Calculated properties

When a dangling bond on a Ga atom bonded to three N, with H added, near the interface of Si3N4 on the polar orientations of GaN (Ga-face GaN(0001)/Si3N4, interface no. 1, 0.6 Å on the GaN side) is calculated with r²SCAN (remark: one site in one model; a lower structure may be missing; a form with H as a separate proton is probably lower; not checked against measurements), the E_bind(H) referenced to H interstitial 4.9 Å deep in GaN, EF at valence-band maximum of GaN, positive for binding is -1.56 eV.